Simulation summary

bixbyite In2O3, N-Zr pair (NO–ZrIn), C1 geometry, q = 0 by r²SCAN → length of the defect's N-Zr bond 2.069 Å, total magnetic moment (spin contribution) 0 μB